First-principles data

Q: What does scalar-relativistic PBE0 give for an isolated pair of neutral Os and Hg atoms (lowest electronic state found, relative to the separate atoms) (remark: not checked against measurements; lacks spin-orbit coupling, which matters here)?
A: The potential energy of interaction with the atoms 1.2 Å apart is 137.9 eV, the potential energy of interaction with the atoms 1.3 Å apart is 90.06 eV, the potential energy of interaction with the atoms 1.4 Å apart is 59.44 eV, the potential energy of interaction with the atoms 1.5 Å apart is 39.56 eV, the potential energy of interaction with the atoms 1.6 Å apart is 26.54 eV and the potential energy of interaction with the atoms 1.8 Å apart is 11.46 eV.

Q: What does scalar-relativistic MP2 give for the isolated neutral La–Re diatomic system (lowest-energy electronic solution found, vs. two non-interacting atoms) (remark: not checked against measurements; lacks spin-orbit coupling, which matters here)?
A: The potential energy of interaction with the atoms 1.1 Å apart is 192.3 eV, the potential energy of interaction with the atoms 1.2 Å apart is 118.4 eV, the potential energy of interaction with the atoms 1.3 Å apart is 72.00 eV and the potential energy of interaction with the atoms 1.4 Å apart is 42.61 eV.